Crystal, Space group, Case, Theory, Density of states within about 0.4 eV of the Fermi level [states/eV per atom]
Zr₈Ir₅RhCo₂, Cm, -, HSE06, 0.464
hafnium indium carbide, R3m, "Zr dopant on a Hf site (site 1 of 2), 1/14 substitution", r2SCAN, 0.275
Pd2In, Pnma, "Au substituting for Pd (site 1 of 2), 1 in 16", PBEsol, 0.374
ZrSn₃S₇Te, P3m1, -, HSE06+D3(BJ), 0.141